Calculated properties

bare Ru(0001) surface, surface Ru atom (bonded to H and 9 Ru, and to P of the adsorbate; 0.1 Å above the adsorbate-free surface's top heavy atom; one of 3 alike) beside reacted PH3 (split into P (on Ru) and 3 × H (on Ru)), adsorbed at a surface density of 0.99 × 10¹⁴ per cm² | r2SCAN ΔSCF on r2SCAN+rVV10 geometries (remark: its lab check passed, but had no case like this; other products may be lower) | core-level Ru 3d5/2 binding energy (from the Fermi level, calibrated to one measured line) 279.75 eV | core-level Ru 3d5/2 binding-energy shift (relative to the substrate's own line) -0.24 eV | initial-state part of the Ru 3d5/2 shift (relative to the substrate's own line) -0.23 eV | final-state (screening) part of the Ru 3d5/2 shift (relative to the substrate's own line) -0.01 eV